At the PBEsol level, antisite disorder in Co2Si in Pnma (long-range order parameter 0.74, where 1 is ordered and 0 random, begun with parallel moments) shows a typical nearest-neighbor distance d(Si–Si) of 2.56 Å, a typical shortest Si–Co distance for each Si atom of 2.26 Å and a typical nearest-neighbor distance d(Co–Co) of 2.41 Å.